Simulation summary

Compound & Symmetry & Method & Remark & net spin moment [μB per atom] \\
\hline
TiRuRhIn & F-43m & r2SCAN & - & 0.0 \\
Li4Br3Cl & Pm-3m & r²SCAN+rVV10 & - & 0.0 \\
ScOF & Pmmn & r²SCAN+rVV10 & - & 0.0 \\
ZnBaAsF & P4/nmm & r²SCAN+rVV10 & - & 0.0 \\
MoTeBr & P-1 & HSE06+D3 & - & 0.0 \\
CsMoO6As & Fddd & PBE0 & - & 0.0 \\
Ni4Ho3CaB16 & I-4m2 & PBEsol & 4f moments left out & 0.0 \\
RbAgTa2O6 & Fm-3m & r2SCAN & - & 0.0 \\
Al3Hf2 & Fdd2 & r2SCAN & - & 0.0 \\
AlAgSiTe4 & Pc & r2SCAN & - & 0.0 \\
TaAl2CaN4 & P-3m1 & r²SCAN+rVV10 & - & 0.0 \\
La2Th3Sn3C & P63/mcm & r²SCAN+rVV10 & - & 0.1 \\